{"compound": "low-density a-InGaZnO4 model with ρ = 5.53 g·cm⁻³", "system": "In atom (neighbours O at 2.05, 2.11, 2.16, 2.20, 2.23 and 2.37 Å; nearest metal Zn at 2.97 Å), defect-free, melt-quenched sample 7", "method": "r2SCAN ΔSCF", "remark": "not checked against measurements; a learned potential made the glass", "In 3d core-level shift (CLS) from the mean In binding energy in the pristine film [eV]": -0.07}